r2SCAN+rVV10 predicts that the etch step (*Ge)(*Si)SiCl2 + HCl(g) → (*Si)SiCl3 + *GeH (HCl breaking the Si-Ge back bond; once the site has reacted with 1 Cl2) on Cl-terminated Si0.5Ge0.5(100)-(2×1) surface with one Cl per dimer atom (A = 1.22 nm² per surface cell) (remark: not checked against measurements; includes the strain of a crowded layer; one random arrangement of the alloy) has an energy of adsorption before the reaction step (negative if bound) of -0.18 eV and a reaction energy relative to the separated reactants, at the most favorable site found of -0.69 eV. HSE06-D3(BJ)//r2SCAN+rVV10 gives the reaction SiHCl3(g) → SiHCl2* + Cl* (dissociative adsorption) at two neighbouring atoms of a step's edge (bare Si and bare Si) on stepped Si(001)-(2×1) with nonrebonded SB steps, H-terminated except at the reaction site (lateral cell area of 4.73 nm²) (remark: not checked against measurements) an energy of adsorption before reaction, with negative values for bound states of -0.58 eV and an energy of reaction, from isolated reactants to product of -2.64 eV. r2SCAN+rVV10 gives the reaction SiCl2(g) → SiCl2* (addition to dangling bonds; the Si atom bridges the two sites) at two neighbouring atoms of a step's edge (bare C and bare C) on stepped (0001) surface of 4H-SiC (bilayer step height), all other surface sites capped by H (lateral cell area of 2.62 nm²) (remark: not checked against measurements; one of the step's bonds has already formed; other bonds change too) an energy of adsorption before reaction, with negative values for bound states of -2.39 eV. HSE06-D3(BJ)//r2SCAN+rVV10 with a ωB97M-V cluster correction gives the reaction N-H* + MoF6 → N-MoF5* + HF (first ligand exchange) on β-Si3N4(0001) with 6.0 NH2 and 6.0 NH per nm² (1.50 nm² cell) (remark: not checked against measurements) an energy of adsorption before reaction, with negative values for bound states of -1.07 eV.